DFT results

formula; symmetry; case; method; surface energy of the lowest termination of (20−1) at the Ga-rich limit [J/m²]
Zr3NiGa3; C2/m; face: (2 0 -1), rich: Ga; r²SCAN; 1.46